DFT results

With r2SCAN+U, we obtain for Mg₃Mo₇O₂₄ (space group P2₁, no. 4) a rigidity modulus of 23 GPa and a modulus of elasticity of 52 GPa.
Calculations on rhombohedral Bi₂Te₃ with DFT-HSE06 yield a theoretical lowest direct bandgap of 0.91 eV. When it is measured, the smallest direct gap is 0.18 eV.
With r2SCAN+rVV10, we obtain for a neutral Pr vacancy in Ca3Pr4C2Br10 (space group P-1) (Pr-rich) an energy of formation of 2.56 eV.
Calculations on Tl₃VO₄ (space group Imm2, no. 44) with DFT-r2SCAN yield an incompressibility of 27 GPa.
Calculations on ScIrMo₂O₈ (space group C2/m, no. 12) with r2SCAN+U yield a ρ of 6.82 g/cc and a decomposition energy ΔE_d (compound minus competing phases) of 61 meV/atom.
With r2SCAN+rVV10, we obtain for SrAl₂Te₄ (space group I422, no. 97) a cell volume per atom of 33.1 Å³/atom.
Calculations on the Sc₆CoTe₂ (21-30) surface (space group P-62m, no. 189) with r2SCAN+rVV10 yield a surface energy of 1.13 J m⁻².
Calculations on Na₃CaY₃O₇ (space group R3, no. 146) with DFT-HSE06 yield a ΔH_f of -2.89 eV/atom.